Computed values

r²SCAN, against HSE06's band edges run on monoclinic La2O2(O2) in C2/m, #12, nitrogen at an interstitial site finished: defect's acceptor level, above the valence-band top = 2.24 eV, defect's deepest level, from the nearer band edge = 2.24 eV
r2SCAN meta-GGA run on orthorhombic TiIrSi in Pnma, #62, isolated Ca solute atom finished: heat of solution of Ca = -0.15 eV, heat of solution of Ca at saturation = 1.12 eV, change of volume by one atom of Ca = 8.4 Å³
r²SCAN+rVV10 run on orthorhombic PbS3 in Aea2, #41 finished: calculated band gap = 1.23 eV
r²SCAN+rVV10 run on orthorhombic CaCd3O4 in Cmmm, #65, (010) slab (remark: from the mean of two faces 0.7 eV apart) finished: semilocal electron affinity = 3.95 eV, semilocal ionisation energy = 4.73 eV